First-principles data

Compound, Method, Remark, "Adatom adsorption energy E_ads (gas-phase atom as zero, negative if bound) [eV]"
lone Ir adatom on 3% biaxially compressed Cu(111), RPBE, the same calculation in r2SCAN+rVV10 missed its lab check on metal adatoms, -3.566